DFT results

## hydroxylated wurtzite ZnO(0001), with 5.6 bridging OH per nm², I atom (in I3Sn; bonded to Sn) of the adsorbed product of the step O-H* + SnI4 → O-SnI3* + HI, coverage 0.92 per nm²
r2SCAN ΔSCF on r2SCAN+rVV10 geometries results
remark: not checked against measurements; the slab has an unscreened polarization field; the product may have lower forms; less sure, as electrons probably drifted into a level that the hole pulls down
I 3d5/2 binding energy minus that of I bonded to Sn in gaseous SnI₄: -3.01 eV
I 3d5/2 core-level shift minus its initial-state part, relative to I bonded to Sn in gas-phase SnI₄: -1.29 eV